{"compound": "orthorhombic Nb4Mo3Re", "space_group": "#47", "method": "r2SCAN", "unscreened plasma frequency [eV]": 7.32, "Fermi velocity vF (rms) [×10⁵ m/s]": 8.20, "resistivity–mean free path product (ρλ) [×10⁻¹⁶ Ω m²]": 7.90, "lowest plasma frequency ωp [eV]": 6.68, "maximum plasma frequency [eV]": 7.77, "ρλ product along the best axis [×10⁻¹⁶ Ω m²]": 7.02}
{"compound": "orthorhombic Cr2Rh5Ir", "space_group": "#38", "method": "r2SCAN", "unscreened plasma frequency [eV]": 4.29, "Fermi velocity vF (rms) [×10⁵ m/s]": 3.13, "resistivity–mean free path product (ρλ) [×10⁻¹⁶ Ω m²]": 9.04, "lowest plasma frequency ωp [eV]": 3.38, "maximum plasma frequency [eV]": 4.69, "ρλ product along the best axis [×10⁻¹⁶ Ω m²]": 7.76}